Calculated properties

tetragonal Ta4GeB (space group P4/mcc), (101) slab; DFT (r2SCAN); specific surface energy 2.92 J m-2
orthorhombic CuCdGaS3 (space group C2221), (130) slab; r²SCAN+rVV10; specific surface energy 0.65 J m-2
tetragonal Zr3SiO8 (space group I-42m), (100) slab; DFT (r2SCAN); specific surface energy 1.49 J m-2
tetragonal ordered In0.5Al0.5Sb (space group P-4m2), (113) slab; r²SCAN+rVV10; specific surface energy 0.73 J m-2
hexagonal Rb3Se2S (space group P-62m), (11-20) slab; r²SCAN+rVV10 (remark: may be polar); specific surface energy 0.38 J m-2
rhombohedral RbPrO2 (space group R-3m), (10-17) slab; DFT (r2SCAN); specific surface energy 0.59 J m-2
monoclinic HgGe(PO4)2 (space group C2/m), (010) slab; DFT (r2SCAN); specific surface energy 0.64 J m-2
rhombohedral BaPb(BO3)2 (space group R-3), (10-17) slab; DFT (r2SCAN); specific surface energy 0.76 J m-2
Tm2CdPb3 (space group Cmmm), (151) surface; DFT (r2SCAN); specific surface energy 0.69 J m-2
cubic ZrGe (space group Pm-3m), (221) slab; DFT (r2SCAN) (remark: perhaps lowered by a distortion); specific surface energy 0.34 J m-2
orthorhombic Hg2In5Te2 (space group Cmce), (201) slab; r²SCAN+rVV10; specific surface energy 0.48 J m-2
orthorhombic Ac3AlS6 (space group Cmc21), (110) slab; r²SCAN+rVV10; specific surface energy 0.72 J m-2
tetragonal In4SnSe8 (space group P-4), (112) slab; r²SCAN+rVV10; specific surface energy 0.55 J m-2
tetragonal CaSc4Au5 (space group P4/mmm), (110) slab; DFT (r2SCAN); specific surface energy 1.10 J m-2
rhombohedral Sr6CaSn(BO3)6 (space group R-3), (11-20) slab; DFT (r2SCAN); specific surface energy 0.97 J m-2
Er3B5O12 (space group Pmna), (001) surface; DFT (r2SCAN) (remark: may be polar); specific surface energy 2.06 J m-2
defect chalcopyrite CdGa2Te4, (102) slab; DFT (r2SCAN); specific surface energy 0.38 J m-2
tetragonal La4ThSb5 (space group I4/m), (310) slab; DFT (PBEsol); specific surface energy 0.62 J m-2
trigonal RuIr2 (space group P-3m1), (0001) slab; DFT (r2SCAN); specific surface energy 2.23 J m-2
orthorhombic Sc3NiSn2 (space group Pnma), (013) slab; r²SCAN+rVV10; specific surface energy 1.30 J m-2
Y2InSn3 (space group Cmmm), (151) surface; DFT (r2SCAN); specific surface energy 0.73 J m-2
B20 RuGe (space group P213), (111) slab; DFT (PBEsol) (remark: may be polar); specific surface energy 2.11 J m-2
monoclinic CsAuCl4 (space group C2/c), (10-1) slab; r²SCAN+rVV10; specific surface energy 0.17 J m-2
monoclinic Sc3Hf4N8 (space group C2/m), (010) slab; DFT (r2SCAN); specific surface energy 1.38 J m-2
cubic Nb6RhPd (space group Pm-3), (321) slab; DFT (r2SCAN); specific surface energy 2.59 J m-2
trigonal Rb2Mg2Si2O7 (space group P-31m), (0001) slab; DFT (r2SCAN); specific surface energy 0.76 J m-2
tetragonal LaCo2Ge2 (space group I4/mmm), (001) slab; DFT (r2SCAN); specific surface energy 1.26 J m-2
orthorhombic Sc3Se4 (space group Cmmm), (010) slab; DFT (r2SCAN); specific surface energy 0.53 J m-2
orthorhombic Pd4Au3 (space group Immm), (001) slab; DFT (r2SCAN); specific surface energy 1.46 J m-2
monoclinic C2F6 (space group C2/m), (111) slab; r²SCAN+rVV10; specific surface energy 0.11 J m-2
CaCu5-type YNi5, (11-21) slab; DFT (r2SCAN); specific surface energy 2.06 J m-2
orthorhombic Sb2Te2S (space group Pnma), (100) slab; r²SCAN+rVV10; specific surface energy 0.23 J m-2